Compound & Space group & System & Functional & Remark & Surface energy per unit area [J m-2] \\
\hline
(231) ScAg4 surface & I4/m & - & DFT-r2SCAN & - & 1.30 \\
(11-22) AlB2-type BaGa2 surface & - & - & DFT-r2SCAN & - & 0.76 \\
CuCd2InSe4 & I-42m & (001) surface & r2SCAN+rVV10 & - & 0.63 \\
(210) W2OsB2 surface & Pnnm & - & DFT-r2SCAN & - & 2.95 \\
Na2GdCl5 & Pnma & (001) surface & DFT-r2SCAN & - & 0.20 \\
(101) BaYCuFeO5 surface & P4mm & - & DFT-r2SCAN & may be polar & 1.34 \\
(411) Ba3Rh4Sn4 surface & I-43m & - & DFT-r2SCAN & - & 0.88 \\
(010) Y4Sb3Se surface & Cmmm & - & DFT-r2SCAN & - & 0.59 \\
(001) AgIn2SbTe2 surface & I-4m2 & - & r2SCAN+rVV10 & may be polar & 0.83 \\
(11-1) K3MnO3 surface & P2_1/c & - & r2SCAN+U & - & 0.38 \\
W15RhB16 & C2 & (010) surface & DFT-r2SCAN & - & 2.64 \\
(11-20) Cu6Ge surface & R-3 & - & DFT-r2SCAN & - & 1.49 \\
(11-2) CaAgZn surface & C2/m & - & r2SCAN+rVV10 & - & 0.93 \\
(102) Mn5B3 surface & I4/mcm & - & DFT-r2SCAN & - & 2.36 \\
FeSi2 & P4/mmm & (100) surface & DFT-r2SCAN & - & 1.94 \\
(012) y-Y2Si2O7 surface & - & - & r2SCAN+rVV10 & - & 1.39 \\
(01-15) Ba3Ga4O9 surface & R-3m & - & DFT-r2SCAN & perhaps lowered by a distortion & 0.60 \\
(111) Ag2TeO3 surface & P2_1/c & - & DFT-r2SCAN & - & 0.37 \\
Ca4Hf4O11 & Pm & (10-1) surface & DFT-r2SCAN & may be polar & 1.35 \\
(10-17) Pd3Ag4 surface & R-3m & - & DFT-r2SCAN & - & 1.15 \\
(11-20) AlS surface & R3m & - & r2SCAN+rVV10 & - & 1.01 \\
(100) chalcopyrite ZnSiSb2 surface & - & - & DFT-r2SCAN & - & 0.63 \\
wolframite-type MgMoO4 & P2/c & (110) surface & r2SCAN+U & - & 0.71 \\
Ta3Ga2N & P4132 & (111) surface & DFT-r2SCAN & - & 1.99 \\
(10-12) LiGeSbTe3 surface & P3m1 & - & r2SCAN+rVV10 & - & 0.34 \\
(021) Cs3P2 surface & C2/c & - & r2SCAN+rVV10 & - & 0.35 \\
(001) MnFeAl4 surface & P4/mmm & - & DFT-r2SCAN & - & 1.50 \\
(10-10) Ni2ZnSi2 surface & P-3m1 & spin-paired calculation & DFT-r2SCAN & - & 1.46 \\
(001) Ag8Hg4Sn3MoSe16 surface & Cm & - & r2SCAN+rVV10 & - & 0.26 \\
Nd3TlN & Pm-3m & (211) surface & DFT-r2SCAN & - & 1.20 \\
(110) LaAg5F8 surface & I-4m2 & - & DFT-r2SCAN & may be polar & 0.46 \\
(10-13) Ta4MoC4 surface & P3m1 & - & DFT-r2SCAN & - & 1.84 \\